methylated amorphous SiO2 (a model of SiOCH), with 2.8 Si-CH3 and 1.4 OH per nm², reaction O-H* + MoO2Br2 → O-MoO2Br* + HBr, 1.45 nm² cell, gas at 10 Pa; transition-state theory on rev-vdW-DF2//r²SCAN+rVV10 (remark: this method missed its lab check on sticking probabilities; one patch of a glass that a learned potential made; the slab may have a lower form); Arrhenius activation energy of the reaction from the adsorbed state at 250 °C 0.75 eV; log10 k_fwd (k_fwd in s⁻¹, adsorbed reactant) at 250 °C 5.1; common logarithm of the rate coefficient for the reverse process (per second) at 250 °C 7.0; decadic logarithm of the reaction probability per incident molecule at 250 °C -7.4